Within r²SCAN, Y6C2OSe3 (C2/m) is found to have a reflectance dip wavelength of 410 nm and a R at the reflectance dip of 20 %.